Calculated properties

With PET-OMAD-S (machine-learned potential), we obtain for CuAlSe2 (copper aluminum selenide) (Pmm2) a ΔE relative to the I-42d configuration of 9.133 meV/atom.

With MS-B86bl, we obtain for CdSiAs2 (cadmium silicon diarsenide) (Pmn21) (remark: doubtful: it includes the strain energy of another functional's geometry) a ΔE relative to the I-42d configuration of 88.61 meV/atom.

With GGA-PBEsol, we obtain for ordered MgS0.5Te0.5 (P1) a ΔE relative to the I-42d configuration of 18.18 meV/atom.

With r²SCAN, we obtain for In2GeS (Pmm2) a ΔE relative to the I-42d configuration of 21.08 meV/atom.

With HSE, we obtain for ordered Mg0.5Hg0.5Te (Aem2) a ΔE relative to the I-42d configuration of -1.038 meV/atom.

Calculations on AgAlSe2 (silver aluminum diselenide) (P-4m2) with mBEEF (remark: doubtful: it includes the strain energy of another functional's geometry) yield a ΔE relative to the I-42d configuration of 36.74 meV/atom.

With MACE-MPA-0 (machine-learned potential), we obtain for Ta2Co2AlAs (Pmn21) a ΔE relative to the I-42d configuration of 17.50 meV/atom.

Calculations on ordered GaAs0.5Sb0.5 (Fdd2) (I-4 site ordering) with r²SCAN yield a ΔE relative to the I-42d configuration of 0.000 meV/atom.

Calculations on CdGeP2 (cadmium germanium diphosphide) (Amm2) with PET-OMAD-S (machine-learned potential) yield a ΔE relative to the I-42d configuration of 111.6 meV/atom.

With GGA-PBEsol, we obtain for ordered AlP0.5As0.5 (P-4m2) a ΔE relative to the I-42d configuration of 3.817 meV/atom.

With GGA-PBEsol, we obtain for BeSiSb2 (Pmm2) a ΔE relative to the I-42d configuration of 5.493 meV/atom.

Calculations on HgSnAs2 (Pmm2) with SevenNet-0 (machine-learned potential) yield a ΔE relative to the I-42d configuration of 1.492 meV/atom.

With r2SCAN0, we obtain for ZnSnAs2 (zinc tin diarsenide) (Pmm2) (remark: doubtful: it includes the strain energy of another functional's geometry) a ΔE relative to the I-42d configuration of 0.227 meV/atom.

With GGA-PBEsol, we obtain for ordered Cd0.5Zn0.5Te (Pmn21) a ΔE relative to the I-42d configuration of 4.356 meV/atom.

Calculations on CuGaO2 (copper(I) gallium oxide) (C2) (C2 site ordering) with GGA-PBEsol yield a ΔE relative to the I-42d configuration of 51.65 meV/atom.

With r²SCAN, we obtain for CuInS2 (copper indium disulfide) (Fdd2) (I-4 site ordering) a ΔE relative to the I-42d configuration of -0.001 meV/atom.